Formula & Space group & Case & Functional & Remark & Result \\
\hline
hydroxylated m-ZrO$_{2}$($\bar{1}$11) at a bridging OH coverage of 4.5 nm⁻² & - & surface Zr atom (bonded to 6 O, and to S of the adsorbate; 1.6 Å below the adsorbate-free surface's top heavy atom) beside intact adsorbed H2S, coverage 0.75 per nm² & r²SCAN ΔSCF on r²SCAN+rVV10 geometries & its lab check passed, but had no case like this; at best metastable, as a reacted form is lower; less sure for a transition metal in a compound & Zr 3d5/2 chemical shift referenced to the substrate's own Zr 3d5/2 line -0.24 eV; Zr 3d5/2 CLS in the initial-state approximation, relative to the substrate peak -0.31 eV; final-state contribution to the Zr 3d5/2 core-level shift relative to the substrate peak 0.07 eV \\
bixbyite In$_{2}$O$_{3}$ & Ia$\bar{3}$ & V$_{\mathrm{In}}$-Ga$_{\mathrm{In}}$ associate, on the In site with 6 O neighbours at a mean 2.19 Å and the In site with 6 O neighbours at a mean 2.19 Å, net spin 2 μB at charge +1 and 1 μB at charge 0 & DFT-r2SCAN & the same atoms are lower as another defect; such values missed their lab check & emission FWHM at 0 K for electron capture in charge state +1 0.36 eV \\
densified vitreous SiO$_{2}$ & - & reaction Si-O + HCl → Si-Cl + H-O of one molecule with one Si-O bond, at one 1.64 Å bond picked for a low transition state, with the attacked Si bonded to 4 O, and the leaving O to 2 Si at an angle of 133° to the bond, before the molecule comes & r²SCAN+rVV10 & the glass is a bond-switching model & net Bader charge of the silicon atom under attack 3.26 e; AIM charge on the departing oxygen atom -1.63 e \\
bare p(2×2) buckled-dimer (100) surface of silicon modified by adding 3.4 bromine atoms per square nanometer & - & recoil ejection of SiBr from the surface, kick along the outward normal to the group SiBr as a whole, which has 3 Si-Si bonds to the surface and whose Si lies 2.08 Å below the highest atom, 1.18 nm² cell at 0 K & r²SCAN molecular dynamics & not checked against measurements & estimated outward kinetic energy E$_{k}$ retained by SiBr after ejection by a recoil of 17.28 eV 7.79 eV; estimated outward kinetic energy E$_{k}$ retained by SiBr after ejection by a recoil of 21.51 eV 13.30 eV \\
the reaction Rh(EtCp)(chd)* → Rh(cyclo[C(CHCH3)CHCHCHCH])(chd)* + H* on Rh(111) precovered with 1.3 (EtCp) per nm² & - & 1.57 nm² cell, chd: 1,3-cyclohexadiene & harmonic transition-state theory on rev-vdW-DF2 & this method missed its lab check on clean surfaces' barriers; any barrier to entering the layer is left out; may be too fast, as any rise to the separated fragments isn't counted & base-10 logarithm of the reaction probability per incident gas molecule at 300 °C, if not blocked by the layer 0.0 \\
amorphous In-Ga-Zn oxide (In:Ga:Zn = 10:1:1) & - & In atom (bonded to 6 O; to 5 O without the defect; 2.63 Å from the defect) at interstitial H (charge -1; as a hydroxyl; nearest metals In at 2.5 Å, In at 2.6 Å, In at 2.7 Å, In at 2.7 Å and In at 3.0 Å) & LAK on r²SCAN geometries & such values missed their lab check, which had only other elements; a learned potential made the glass; it may ionize in a larger cell; metals trap two of the electrons, and in HSE06 such forms are almost never as stable as charge +1; includes a lasting rearrangement of the glass & ¹¹⁵In quadrupole coupling C_Q (eQV_zz/h) -127 MHz \\
a bilayer of MoSSe (S-Mo-Se from the bottom) on MoSSe (Se-Mo-S from the bottom) in AbA BcB stacking & - & under a vertical pressure of 8 GPa, sites lettered from the bottom, anions in capitals & optB86b-vdW & not checked against measurements & E$_{VBM}$ − E$_{vac}$ (top side) -4.388 eV; conduction band edge with respect to the vacuum level above the slab -4.028 eV \\
sapphire (Al$_{2}$O$_{3}$) & - & Be$_{\mathrm{Al}}$, charge +1, spin 1, about C1 symmetry, nucleus: O with 3 Al at 1.89 to 1.98 Å, with the most spin, mean of 2 alike & PBEsol on HSE06 geometries & - & ¹⁷O Fermi contact term -12.7 MHz; A$_{dip}$(¹⁷O) (A∥ = A$_{iso}$ + 2A_dip) -42.6 MHz; oxygen-17 quadrupole coupling constant (QCC) -7.88 MHz; spin density integrated over the atom's Voronoi cell 0.573 electrons \\
RhAl & Pm-3m & Bi migration by the vacancy mechanism, on Rh's site, paired with a vacancy of Rh & RPBE on r²SCAN geometries & not checked against measurements; may not be converged with the cell's size & solute–vacancy binding energy (positive = attractive) 0.36 eV \\
monoclinic HfO$_{2}$ & P2$_{1}$/c & V$_{\mathrm{O}}$-Sr$_{\mathrm{Hf}}$ associate, on the O site with 3 Hf neighbours at a mean 2.08 Å, net spin 1 μB at charge -1 and 0 μB at charge -2 & DFT-r2SCAN & the host also self-traps holes; such values missed their lab check & full width at half maximum of the emission band at 0 K for hole capture at charge -2 0.47 eV \\
cluster of 3 niobium atoms on the ruthenium (0001) surface with a quarter monolayer of oxygen ordered (2×2) in hcp hollow sites & - & lowest form found, including any reaction with the surface & DFT-PBEsol & the same calculation in r2SCAN+rVV10 missed its lab check; it reacts with the surface, and a lower structure may well be missing; a larger cell may hold a lower, longer shape; the program warned about an electronic state & cohesive energy per atom of the adsorbed cluster, including its bonding to the surface, vs. free atoms (positive = bound) 9.03 eV \\
F diffusion along the Σ9 (221)[1$\bar{1}$0] STGB in bcc W & - & - & RPBE & the same calculation in r2SCAN missed its lab check; may depend on the cell's width & ΔE$_{seg}$ (reference: most stable solute site in bulk W, negative = segregation favored) -3.40 eV \\